Computed values

* PdPt8Cu2 [C2/m]: DFT (r2SCAN) mean Pd Bader volume 13.5 Å³, mean Pt Bader volume 15.9 Å³, mean Cu Bader volume 10.1 Å³
* CuRhSr2 [R3m]: r2SCAN+rVV10 mean Sr Bader volume 34.8 Å³, mean Rh Bader volume 31.5 Å³, mean Cu Bader volume 21.2 Å³
* C26H32N2O2 [P1]: r2SCAN+rVV10 mean C Bader volume 9.4 Å³, mean H Bader volume 6.8 Å³, mean O Bader volume 13.3 Å³, mean N Bader volume 17.1 Å³
* Al6Ir5La3 [Pmmn]: DFT (r2SCAN) mean La Bader volume 20.2 Å³, mean Ir Bader volume 31.1 Å³, mean Al Bader volume 7.9 Å³
* TaAg2TlS4 [Ama2]: r2SCAN+rVV10 mean Tl Bader volume 35.0 Å³, mean Ag Bader volume 21.8 Å³, mean Ta Bader volume 13.6 Å³, mean S Bader volume 30.1 Å³
* Cr2SrCs3Br9 [P-3m1]: r2SCAN+U+rVV10 mean Cs Bader volume 38.8 Å³, mean Sr Bader volume 18.2 Å³, mean Cr Bader volume 12.2 Å³, mean Br Bader volume 37.4 Å³
* IrNi3 [Pmmn]: DFT (r2SCAN) mean Ni Bader volume 10.1 Å³, mean Ir Bader volume 16.2 Å³
* Ba2IrGaN [P4/mmm]: r2SCAN+rVV10 mean Ba Bader volume 26.7 Å³, mean Ir Bader volume 27.9 Å³, mean Ga Bader volume 33.7 Å³, mean N Bader volume 12.4 Å³
* Mn2La5B6 [R-3m]: DFT (r2SCAN) mean La Bader volume 28.8 Å³, mean Mn Bader volume 16.2 Å³, mean B Bader volume 9.2 Å³
* Al3Ir2Sr [Cmcm]: DFT (r2SCAN) mean Sr Bader volume 19.5 Å³, mean Ir Bader volume 33.0 Å³, mean Al Bader volume 9.4 Å³
* SnAuSr2 [P4/mmm]: DFT (r2SCAN) mean Sr Bader volume 20.2 Å³, mean Au Bader volume 36.5 Å³, mean Sn Bader volume 43.5 Å³
* CsAgNpS3 [Cmcm]: r2SCAN+rVV10 mean Cs Bader volume 36.1 Å³, mean Ag Bader volume 19.3 Å³, mean Np Bader volume 19.1 Å³, mean S Bader volume 29.3 Å³